First-principles data

1. corundum-type gallium oxide, Rh_Ga center: HSE06 hybrid DFT ZPL of the conduction-band-to-defect transition (initial charge state +1) 3.01 eV, relaxation energy E_rel (electron capture, initial charge +1) 0.83 eV, average phonon energy ⟨ħω⟩ for electron trapping at a defect of charge +1 76 meV, S (Huang–Rhys, lower bound) for e⁻ capture at q = +1 10.8, classical electron capture barrier ΔEb (initial charge +1) 1.45 eV, free-to-bound emission peak (radiative electron capture, initial q = +1) 2.19 eV
2. Al8SbAs7 (F-43m), O on Sb's site, an ordered alloy: HSE06 hybrid DFT (remark: a charge may not be stable; this method missed its lab check on levels) ZPL position for hole capture by a center of charge 0 1.13 eV, E_rel (h⁺ capture at q = 0) 0.47 eV, average phonon energy ⟨ħω⟩ for hole trapping at a defect of charge 0 32 meV, HR factor S, lower limit (h⁺ capture, charge state 0) 14.6, classical energy barrier for hole capture by multiphonon emission at charge 0 0.23 eV, peak emission energy Eem for hole capture at charge 0 (if radiative) 0.66 eV
3. MgZn3Se4 (P-43m), interstitial Ta, an ordered alloy: r2SCAN with HSE06 band edges (remark: a lower state may be missing) ZPL position for hole capture by a center of charge +1 1.96 eV, E_rel (h⁺ capture at q = +1) 0.67 eV, average phonon energy ⟨ħω⟩ for hole trapping at a defect of charge +1 17 meV, HR factor S, lower limit (h⁺ capture, charge state +1) 39.1, classical energy barrier for hole capture by multiphonon emission at charge +1 0.62 eV, photoluminescence linewidth at 300 K for recombination of a valence-band hole with the defect in charge state +1 0.45 eV
4. α-quartz GeO2 (P3121), Be on Ge's site: HSE06 hybrid DFT ZPL of the conduction-band-to-defect transition (initial charge state -1) 2.40 eV, relaxation energy E_rel (electron capture, initial charge -1) 1.13 eV, average phonon energy ⟨ħω⟩ for electron trapping at a defect of charge -1 82 meV, S (Huang–Rhys, lower bound) for e⁻ capture at q = -1 13.9, classical electron capture barrier ΔEb (initial charge -1) 0.35 eV, free-to-bound emission peak (radiative electron capture, initial q = -1) 1.27 eV